Computed values

formula  space group  theory  K0 [GPa]
NbTa  Cmmm  PBE  181